Calculated properties

TaW₂CN₂ (#156) was studied in MS2, where its density of states within about 0.2 eV of the Fermi level equals 0.331 states/eV per atom.
Within PET-OMat-S (machine-learned potential), Y₆MoO₁₂ (#148) is found to have a shear modulus (Hill average) of 65.60 GPa, a Young's modulus (Hill average) of 170.0 GPa, an elastic constant C11 of 220.4 GPa, an elastic constant C12 of 105.6 GPa, an elastic constant C13 of 87.82 GPa and an elastic constant C33 of 244.2 GPa.
Cs₂SnCl₄I₂ (#139) was studied in PBEsol, where its shear modulus (Hill average) equals 5.25 GPa, its Young's modulus (Hill average) equals 13.59 GPa, its elastic constant C11 equals 20.50 GPa, its elastic constant C12 equals 7.31 GPa and its elastic constant C13 equals 8.92 GPa.
MgVO₃ (#148) (ferromagnetic order) was studied in LDA (remark: doubtful: it includes the strain energy of another functional's geometry), where its formation energy equals -2.89 eV per atom.